First-principles data

| formula | space group | system | functional | remark | formation energy [eV] |
|---|---|---|---|---|---|
| MgY3Ni8 | Cm | neutral vacant yttrium site (next to 12 Ni and 4 Y), relative to the pure elements, supercell of 36 atoms | r2SCAN | - | 1.22 |
| Ba3Au2Zn2P4 | P-3m1 | neutral vacant gold site, relative to the pure elements, supercell of 33 atoms | r2SCAN+SOC | doubtful: it includes the strain energy of another functional's geometry | 0.84 |